## ZnO, Hf migration by the interstitial mechanism, wurtzite, charge +4
RPA+ on r²SCAN's orbitals results
remark: this method missed its lab check
Em in the (0 0 1) plane: 1.96 eV

## Tb3CuSiSe7 [P63], Cu vacancy, in the growth that favours it most
r²SCAN with HSE06 band edges results
remark: further charges may be stable
formation energy with the Fermi level at midgap: 0.00 eV

## hilgenstockite (Ca4O(PO4)2), (100) surface, Ca (out of CaO) termination above Ca, O (out of CaO), 2 O and O
r²SCAN results
E_CBM − ESS (lowest unoccupied surface state): 1.38 eV
half the trace of the surface stress tensor (tensile positive): 0.2 N/m

## BiTaO4 [P-1], (01-1) surface, ending in O over O and TaO
r²SCAN results
displacement of surface oxygen atoms away from the middle of the slab: -0.59 Å

## (001)-oriented Ag3SnP7 surface [P2_1/m], 3 Ag termination above 3 P
r²SCAN results
surface energy: 0.51 J m-2

## (210)-oriented RbBF4 surface [Pnma], F termination above F and RbBF2
r²SCAN results
energy of occupied surface states above the valence band maximum: 0.29 eV
half the trace of the surface stress tensor (tensile positive): 0.2 N/m

## Y0.767Zr0.233N [Fm-3m], random-alloy phase
r²SCAN results
mixing energy: -9.5 meV/atom
enthalpic interaction parameter: -0.106 eV per shared site
total spin moment per atom: 0.00 μB per atom
ρ: 6.18 g/cm³
relative excess volume V^E/V_Vegard: -0.9 %

## SiC, vacancy-mediated P diffusion on the Si sublattice, 3C, 1+ charge state
HSE06 results
remark: In r2SCAN the search met a form with two or more host atoms on other elements' sites, 3.4 eV under the path's top; The program warned of excitonic_instability at the lowest form or on the highest hop, so an electronic state may not be the lowest; At the highest saddle the closed shell isn't the lowest electronic state; If the spin changes on the way, to 2 unpaired electrons, the barrier in r2SCAN could be as low as 5.68 eV; If the spin changes on the way, to 2 unpaired electrons, the barrier in HSE06 could be as low as 6.40 eV; this method missed its lab check
3D migration barrier: 7.07 eV

## C9H10AgNO3 [P21], (001) surface, ending in H over H and C
r²SCAN+rVV10 results
half the trace of the surface stress tensor (tensile positive): 0.1 N/m

## (010)-oriented orthorhombic ZnGeN2 surface, N termination above ZnGe
r²SCAN results
displacement of surface nitrogen atoms away from the middle of the slab: 0.07 Å

## Ga3AlO6 [R-3], Mg_Ga, on the 6c site with fractional coordinates (0, 0, 0.18)
r²SCAN with HSE06 band edges results
acceptor ionization energy (0/1-): 1.29 eV
charge-state transition level (0/1-) under the CBM: 3.98 eV

## YRh2B2C [I4/mmm], neutral B vacancy, B-rich
r²SCAN results
E_form: 1.32 eV

## Na2AuSb [Cmcm], Cr_Na
r²SCAN+rVV10 with HSE06 band edges results
luminescence band width at 300 K for capture of an electron by the defect with charge +1: 0.20 eV

## Cs2Sn(NH2)6 [P-3], N vacancy
r²SCAN+rVV10 with HSE06 band edges results
spectral width of the emission at T = 300 K (h⁺ capture, initial q = 0): 0.71 eV

## (001)-oriented NdPdSn surface [Pnma], PdSn termination above Nd
r²SCAN results
work function Φ: 4.28 eV

## SnNbS2 [P6_3/mmc], v_Sn (q = 0), μ_Sn at the Sn-rich limit
r²SCAN results
E_f (unrelaxed): 0.58 eV
change in total magnetic moment: 0.0 μB